DFT results

At the PBEsol level, thiogallate-type cadmium thioaluminate (+2.4% biaxial strain parallel to (110), zero out-of-plane strain) shows an elastic strain energy of 7.054 meV/atom and a ⟨σ∥⟩ (tension positive) of 2.197 GPa. At the HSEsol level, SnSTe (R3m) (at the lattice parameters of MoSTe) shows a computed band gap Eg of 0.00 eV. At the SevenNet-0 (machine-learned potential) level, ordered PbHf0.5Ti0.5O3 (Fm-3m) shows a frequency of the lowest Γ-point optical mode (negative values denote imaginary frequencies) of -137.8 cm-1. According to HSEsol, YGaN2 (P3m1) (at the lattice parameters of ScGaN2) has a computed min. direct gap of 3.017 eV. At the PBE level, ordered Ge0.75Sn0.25 (P-4m2) shows a Voigt–Reuss–Hill shear modulus of 34.42 GPa, an aggregate Young's modulus Y (VRH) of 84.59 GPa, a single-crystal elastic constant C11 of 101.8 GPa, a single-crystal elastic constant C12 of 18.40 GPa, a single-crystal elastic constant C13 of 35.27 GPa and a single-crystal elastic constant C33 of 86.38 GPa. At the Vashishta (force field) level, zinc-blende indium phosphide (-2% strain applied along the [111] axis) shows an elastic strain energy of 2.960 meV/atom and a uniaxial normal stress (compression negative) of -1.841 GPa. At the PBE level, Fe2Co2PtNi (P4mm) (+3.6% biaxial strain parallel to (001), zero out-of-plane strain) shows an average nearest-neighbor distance ⟨dNN⟩ of 2.516 Å, a shortest Ni–X distance (X in the first shell) of 2.453 Å and a largest Ni–ligand distance in the first coordination shell of 2.972 Å. At the PBEsol level, IrWO5 (Amm2) shows an E_f of -1.45 eV per atom.